Simulation summary

Compound, Symmetry, Theory, Result
Ti12PtIn3, P4/mmm, r²SCAN, ρλ product along the least favorable axis 66.0 ×10⁻¹⁶ Ω m²; spin polarisation of the current 61 %
Ta6V7, R-3m, r²SCAN, ρλ product along the least favorable axis 21.0 ×10⁻¹⁶ Ω m²
strontium palladium copper silicide Sr2Pd6CuSi, "C2/m, no. 12", r²SCAN, ρλ product along the least favorable axis 24.6 ×10⁻¹⁶ Ω m²
intermetallic Ca2Ag4InGa3, "P-4m2, no. 115", r²SCAN, ρλ product along the least favorable axis 14.1 ×10⁻¹⁶ Ω m²
intermetallic Mg5Ni3, "C2/c, no. 15", r²SCAN, ρλ product along the least favorable axis 18.3 ×10⁻¹⁶ Ω m²
Ni3GeS, Pmc21, r²SCAN, ρλ product along the least favorable axis 35.6 ×10⁻¹⁶ Ω m²
bismuth titanium sulfide BiTiS2, "P3m1, no. 156", r²SCAN+rVV10, ρλ product along the least favorable axis 17.3 ×10⁻¹⁶ Ω m²
intermetallic LaCo5, "Imma, no. 74", r²SCAN, ρλ product along the least favorable axis 19.1 ×10⁻¹⁶ Ω m²; spin polarisation of the current 58 %